Ba$_2$SH$_2$ in P$\bar{3}$m1
functional: DFT-r2SCAN
formation energy per atom: -1.33 eV/atom

ScTiN in Pnma
functional: DFT-HSE06
remark: doubtful: it includes the strain energy of another functional's geometry
formation energy per atom: -1.31 eV/atom

La$_3$Ni$_4$Ga$_2$ in C2/m
functional: SOGGA
remark: doubtful: it includes the strain energy of another functional's geometry
formation energy per atom: -0.49 eV/atom

RbInSeS in P2/m
functional: DFT-HSE06
formation energy per atom: -0.94 eV/atom

NaCN in Pnma
functional: DFT (LDA)
remark: doubtful: it includes the strain energy of another functional's geometry
formation energy per atom: -0.10 eV/atom
measured: NaCN (Fm-3m): formation enthalpy = -87 kJ/mol, or -0.301 eV/atom (298 K)

Ag5In2Sn2 in P-1
functional: DFT-r2SCAN
remark: doubtful: it includes the strain energy of another functional's geometry
formation energy per atom: 0.07 eV/atom

Fe5Al8 in I-43m
functional: DFT (LDA)
remark: doubtful: it includes the strain energy of another functional's geometry
formation energy per atom: -0.31 eV/atom

Cu2Ag7 in P-31m
functional: MACE-MPA-0 (machine-learned potential)
formation energy per atom: 0.07 eV/atom

indium orthovanadate in I4$_1$/a
functional: DFT-PBEsol
formation energy per atom: -2.08 eV/atom

SrLa$_2$ in I4/mmm
functional: OFR2
remark: doubtful: it includes the strain energy of another functional's geometry
formation energy per atom: 0.08 eV/atom

Ba$_8$SbAs$_3$H$_4$ in I4mm
functional: DFT-r2SCAN
formation energy per atom: -1.08 eV/atom

HfS2Se2Ta in Cm
functional: DFT (LDA)
remark: doubtful: it includes the strain energy of another functional's geometry
formation energy per atom: -1.22 eV/atom

Ca$_5$Mg$_3$C$_{16}$ in Fmmm
functional: DFT-HSE06
formation energy per atom: 0.15 eV/atom

Sc$_2$LiAgHf$_2$Se$_8$ in Imm2
functional: DFT-r2SCAN
formation energy per atom: -1.56 eV/atom

VPd$_2$Zn in P4/mmm
functional: SevenNet-l3i5 (machine-learned potential)
formation energy per atom: -0.38 eV/atom

Sr2Cu in Pnma
functional: rev-vdW-DF2
remark: doubtful: it includes the strain energy of another functional's geometry
formation energy per atom: -0.08 eV/atom

Ba$_2$AgSn$_2$ in C2/m
functional: DFT-r2SCAN
remark: doubtful: this method may have relaxed the cell to another structure than the given one
formation energy per atom: -0.66 eV/atom

Mg$_2$BN$_2$Br in C2/c
functional: PET-MAD-S 1.6 (machine-learned potential)
formation energy per atom: -1.32 eV/atom

Mn2CoZn in F-43m
functional: DFT-r2SCAN
remark: doubtful: it includes the strain energy of another functional's geometry
formation energy per atom: 0.10 eV/atom

ordered Hf$_{0.75}$Ti$_{0.25}$Te$_2$ in R$\bar{3}$m
functional: MS-B86bl
remark: doubtful: it includes the strain energy of another functional's geometry
formation energy per atom: -0.79 eV/atom

thallium(I) hexafluoroarsenate in R$\bar{3}$
functional: DFT-HSE06
formation energy per atom: -2.25 eV/atom

Mg$_6$In$_2$N in Fm$\bar{3}$m
functional: DFT-HSE06
remark: doubtful: it includes the strain energy of another functional's geometry
formation energy per atom: -0.24 eV/atom

Zr$_{12}$Mn$_2$CuAu in Cmmm
functional: DFT-r2SCAN
formation energy per atom: -0.05 eV/atom

Ti$_2$Nb$_4$Ni$_9$ in Cm
functional: DFT-HSE06
formation energy per atom: -0.12 eV/atom